Calculated properties

Calculations on the reaction Rh(Me-amd)(CO)2* → Rh(Me-amd)(CO)* + CO* on Rh(111) precovered with 10.2 Si per nm² (1.57 nm² cell, Me-amd: N,N'-dimethylacetamidinate) with harmonic transition-state theory on r²SCAN+rVV10//rev-vdW-DF2 (remark: the same calculation in rev-vdW-DF2 missed its lab check on clean surfaces' barriers; the surface itself rearranges; the barrier may be too high, as the path starts above the reactants' lowest state; the slab's lower magnetic state isn't used; may be too fast, as any rise to the separated fragments isn't counted) yield a lg(k_fwd/s⁻¹) at 200 °C of 2.8, a lg(k_fwd/s⁻¹) at 300 °C of 4.5 and a lg(k_fwd/s⁻¹) at 400 °C of 5.7. With RPBE + defect scattering theory, we obtain for C at an interstitial site complexed with the Ca vacancy in orthorhombic CaSi in Cmcm (in a hole beside the vacant site) (remark: not checked against measurements) a Tr(Δρ0)/(3c) (c → 0) of 69.7 μΩ cm per at.%. Calculations on a parallel bilayer of CdI2-type ZnCl2 on GaS in AbbA CaB stacking (sites lettered from the bottom, anions in capitals, strained to a common lattice) with optB86b-vdW (remark: not checked against measurements) yield a ΔE relative to the AbbA BcA configuration of 0.43 meV per unit cell, a perpendicular distance between facing atomic planes of neighbouring layers of 3.119 Å, a potential step ΔV (upper minus lower vacuum) of 88.3 mV, an ω_shear (rigid layers) of 16.5 cm-1 and a layer-breathing mode (LBM) frequency for rigid layers of 33.2 cm-1. With r²SCAN+rVV10, we obtain for the band of the bend of OH bonded to Si (the higher in wavenumber of 2 such; one mode per cell) at the reacting site before the step O-Ru(C5H5)* + HCOOH → O-Ru(O2CH)* + CpH (earlier: RuCp2 binds at O-H and loses Cp as CpH) on (101)-oriented alpha-cristobalite SiO2 with 4.9 Q3 Si-OH surface sites per nm² (simulation cell of 1.6 nm²) (remark: such values missed their lab check in r2SCAN+rVV10) a ν̃_harm of 1047 cm-1. With rev-vdW-DF2//r²SCAN+rVV10, we obtain for HNMe2 adsorbed on β-Si3N4(0001) with 6.0 Cl and 6.0 NH per nm² (0.67 intact molecules per nm²) (remark: not checked against measurements) an adsorption energy (negative if bound) of -0.27 eV. With DD-PBE0, we obtain for an O vacancy in amorphous In-Sn oxide (In:Sn = 5:1) (remark: a learned potential made the glass; not checked against measurements; some of its traps are shallow in r2SCAN, and may ionise in a larger cell; leaves out sites that trap nothing; at some sites another trap is over 1 eV lower) a standard deviation of the (+2/0) charge transition level over sites of 0.46 eV, a spread (1σ) of the +2/0 defect transition level over sites, once any downhill hop has occurred in each charge state of 0.39 eV and a σ[ε(+2/0)] over sites, both charges kept on one site of 0.52 eV. Calculations on (0001) cleavage of hexagonal BeO in P63mc (wurtzite phase, 1.65 Å gap between atomic planes at the cut, one surface ending in Be, the other in O) with r2SCAN (remark: may depend on the slab's thickness) yield an unrelaxed cleavage energy at full separation of 9.835 J/m². With rev-vdW-DF2//r²SCAN+rVV10, we obtain for the etch step (*Ge)Ge(OH)3 + H2O(g) + NH3(g) → *GeH + Ge(OH)4(g) + NH3(g) (H2O breaking the last Ge-Ge back bond, with NH3 as the proton's relay; once the site has reacted with 2 H2O) on (111) surface of germanium with every outermost atom terminated by a single hydrogen atom (in-plane cell area of 1.25 nm²) (remark: r2SCAN+rVV10 missed its lab check on barriers; may include the relief of strain in an etched pit) a backward activation energy Ea,b (adsorbed products as reference) of 0.46 eV. Calculations on a dangling bond on oxygen bridging two hafnium atoms, with hydrogen introduced, near the interface of an amorphous HfO2 film on a single layer of WS2 (z = 1.4 Å into amorphous HfO2, with z = 0 at interface 2) with HSE06+D3(BJ) (remark: one site in one model; a lower structure may be missing; not checked against measurements) yield a passivation reaction energy (negative if exothermic) exchanging atoms with H2 molecules at a Fermi level at mid-gap of monolayer WS2 of -2.02 eV. With rev-vdW-DF2, we obtain for Ru(acac)3* → Ru(acac)2* + acac* on Zn-precovered Ru(0001) (15.7 Zn/nm²) (1.59 nm² cell, acac: acetylacetonate) (remark: this method missed its lab check on clean surfaces' barriers; DFT didn't follow the whole path; it binds differently on the clean surface; the clean surface's value is doubtful) a TS energy shift, covered minus clean surface, gas-referenced of 3.03 eV. With DD-r²SCAN, we obtain for Hf on Al's site next to Zn on Al's site in wurtzite AlN in P63mc (in its lowest form at each charge) (remark: not checked against measurements) a minimum eigenvalue of the elastic dipole tensor P(q = -1), electron chemical potential at the VBM (positive for a defect that expands the host) of 9.2 eV, a P2 (principal elastic dipole components ordered P1 ≤ P2 ≤ P3, positive = expansive), q = -1, EF = E_VBM of 23.2 eV and a largest principal value of the elastic dipole tensor in charge state -1 with the Fermi level at the VBM (positive for lattice expansion) of 23.5 eV. Calculations on a vacuum-separated Hf0.5Zr0.5O2 (101) slab containing 3 cation planes and constructed from the tetragonal structure (space group P42/nmc) (indexing cell 3.6 × 3.6 × 5.2 Å, alternate-plane Hf/Zr order, substitution per face: 4 × (2 F for one O) per 45 Å²) with r²SCAN on r²SCAN+rVV10 geometries (remark: not checked against measurements; it may have no barrier to the lower form; only metastable) yield a surface energy per unit area (mean of both faces, relative to the crystal and free HF and H2O at 0 K) of -0.83 J/m², an energy above the monoclinic bulk (space group P21/c), with HF and H2O referenced to the free molecules at 0 K of -273.1 meV per cation and an absolute electrostatic potential energy difference between the vacuum regions on either side of the slab of 0.05 eV. Calculations on an O atom (bonded to 4 In at 2.13 to 2.20 Å) in non-crystalline In-Ga oxide of metal composition In:Ga = 3:1 (undefected host, quenched structure no. 7) with HSE06 on r²SCAN geometries (remark: such values missed their lab check; a learned potential made the glass; the sign means little, as η is near 1) yield a nuclear quadrupole coupling constant C_Q of ¹⁷O of 1.20 MHz. With r2SCAN, we obtain for an O atom (bonded to 1 In, 1 Ga and 1 Zn; 3.76 Å from the defect) at interstitial H (charge -1; as H on metal; nearest metals Zn at 1.6 Å, Ga at 1.7 Å, Zn at 3.0 Å, Ga at 3.2 Å and In at 3.3 Å) in amorphous InGaZnO4 quenched at 3 K/ps (remark: not checked against measurements; a learned potential made the glass; usually not the lowest form at this charge; without the cell's charged background, about 0.2 eV higher per unit of positive charge; with the core hole its sign may differ) a ΔEB(O 1s, initial state) with respect to the pristine-film O average of -0.32 eV and a defect-induced initial-state shift in the O 1s binding energy of the same atom of -0.23 eV. Calculations on an In atom (bonded to 5 O; to 4 O without the defect; 3.81 Å from the defect) at an O vacancy (charge +2; the missing O was bonded to 4 In; nearest metals In at 1.8 Å, In at 2.4 Å, In at 2.9 Å, In at 3.0 Å and Zn at 3.2 Å) in non-crystalline In-Zn oxide of metal composition In:Zn = 5:1 with HSE06 on r²SCAN geometries (remark: such values missed their lab check, which had only other elements; a learned potential made the glass) yield a ¹¹⁵In quadrupolar coupling constant C_Q of 255 MHz. Calculations on Pd at an interstitial site in orthorhombic MoN in Pnma with PBEsol on r²SCAN geometries (remark: not checked against measurements; the perfect host can distort, which makes this less sure; it pushes an atom of N off its site) yield an E_sol(Pd) vs. bulk Pd of 7.66 eV. Calculations on Sn migration by the vacancy mechanism in TiTaN2 in I41/amd (an ordered alloy, on N's site, paired with a vacancy of N) with RPBE on r²SCAN geometries (remark: not checked against measurements; activation energies built on it missed their lab check) yield an Em along [010] of 2.20 eV, an upper bound on the barrier to 3D long-range migration, Em of 2.26 eV and an energy of the highest solute–vacancy exchange transition state above the lowest-energy solute–vacancy pair of 0.96 eV. With harmonic transition-state theory on optB88-vdW//rev-vdW-DF2, we obtain for the reaction Si2Cl6* → SiCl2SiCl3* + Cl* on Si-terminated IrSi(011) (axes b < a < c) precovered with 10.2 P per nm² (1.57 nm² cell) (remark: the same calculation in rev-vdW-DF2 missed its lab check on clean surfaces' barriers; the saddle has no imaginary mode on a rigid slab; DFT didn't follow the whole path) a lg(k_fwd/s⁻¹) at 200 °C of 5.5, a lg(k_fwd/s⁻¹) at 300 °C of 6.7, a lg(k_fwd/s⁻¹) at 400 °C of 7.6 and a common logarithm of the reaction probability per molecule striking the surface from the gas at 300 °C of -4.4. Calculations on the gas-phase dissociation SiF3(NEt2) → SiF3 + NEt2 with CCSD(T)//ωB97X-D3(BJ) (remark: not checked against measurements) yield a BDE(0 K) of 4.58 eV. Calculations on an In atom (bonded to 5 O; to 6 O without the defect; 2.36 Å from the defect) at an O vacancy (charge 0; the missing O was bonded to 3 In; nearest metals In at 1.6 Å, In at 2.0 Å, In at 2.4 Å, Zn at 3.1 Å and In at 3.5 Å) in non-crystalline In-Zn oxide of metal composition In:Zn = 2:1 with HSE06 on r²SCAN geometries (remark: such values missed their lab check, which had only other elements; a learned potential made the glass) yield a ¹¹⁵In quadrupolar coupling constant C_Q of -242 MHz. Calculations on a Zn atom (bonded to 4 O; 3.96 Å from the defect) at an O vacancy (charge +2; the missing O was bonded to 4 In; nearest metals In at 1.7 Å, In at 2.5 Å, In at 2.7 Å, In at 2.7 Å and Zn at 3.5 Å) in non-crystalline In-Zn oxide of metal composition In:Zn = 1:1 with LAK on r²SCAN geometries (remark: such values missed their lab check; a learned potential made the glass; the structure isn't a minimum in HSE06) yield a nuclear quadrupole coupling constant C_Q of ⁶⁷Zn of -17.6 MHz. Calculations on the reaction SiFI2* → SiI2* + F* on Si-terminated Mo5Si3(110) with optB88-vdW//rev-vdW-DF2 (remark: not checked against measurements) yield a ΔrE for separately adsorbed species of -0.04 eV. Calculations on a Sc atom occupying a C lattice site in 4H-CSi (Sc_C(h) in 4H, charge state +3, 2 unpaired e⁻, off-center relaxation into an interstitial–vacancy-pair-like geometry) with r2SCAN yield a Sc···C contact distance for the 3rd to 4th closest of the C atoms adjacent to Sc or to its site before relaxation of 2.44 Å, a stretching constant k(Sc–C) for the 3rd–4th nearest C among atoms neighboring Sc or its starting site of 2.2 eV/Å², a distance r(Sc–Si) to the 4th–5th closest Si (counting the neighbours of Sc and those of its starting position) of 2.48 Å, a longitudinal spring constant between scandium and its 4th through 5th nearest silicon atoms among the neighbors of its relaxed and initial positions of 8.2 eV/Å², a scandium–silicon separation for the 6th closest Si in the combined coordination environment of Sc and its unrelaxed site of 3.31 Å and a radial force constant for the 6th shortest Sc–Si contact (counting Si atoms neighbouring Sc or its unrelaxed site) of -0.5 eV/Å². With ωB97M-V/C-PCM//B3LYP-D4, we obtain for CH3COOH + SiF(NHSiH3)3 → SiF(NHSiH3)2(OC(O)(CH3)) + SiH3(NH2) in water (1 M undissociated species in pure water, implicit solvent only) (remark: checked against only a few measurements) a ΔrG(25 °C) of -14.3 kJ/mol.